Computed values

Task: estimate the HSE result for interstitial In near the a-Al2O3/a-InGa3Zn2O8 interface (5.7 Å into the amorphous InGa3Zn2O8 from interface 2, bonded to 6 O at charge +3, bonded to 1 In + 3 O at charge +1) (remark: one site in one model; one charge is only metastable; the glass itself may hold the carrier; not converged with the cell's size; this method missed its lab check; includes rebonding).
Answer: vertical level above valence band of amorphous InGa3Zn2O8 (charge +2 to +3) 1.78 eV, relaxation energy after the vertical transition (charge +2 to +3) 1.82 eV and mass-weighted displacement ΔQ between the charge states (+3/+2) 21.6 amu^½ Å